DFT (PBEsol) predicts that LiCd2GaS4 [I-42m] has an energy of formation of -0.85 eV per atom.
r2SCAN meta-GGA gives CsBaAs [P-62m, No. 189] an energy of formation of -0.73 eV per atom.